DFT results

Q: What does transition-state theory on optB88-vdW//r2SCAN+rVV10 (no better than guessing on published processes) give for the initial uptake of tricarbonyl(trimethylenemethane)ruthenium after the inhibitor pyridine (100 Pa; a full layer wherever it stays) on bare Mo(110) surface relative to amorphous SiO2 with 4.1 OH nm⁻² (precursor at 10 Pa) (remark: r2SCAN+rVV10 missed its lab check on sticking probabilities; first steps on ideal surfaces, not a film's selectivity; one patch of a glass that a learned potential made; the reference surface relaxed to a lower form; the slab has a lower form; this approach missed its lab check on selectivity; uptake on Mo(110) may be too high)?
A: The lg of the substrate-to-substrate uptake rate ratio, Mo(110) divided by SiO2, T = 150 °C is -24.8.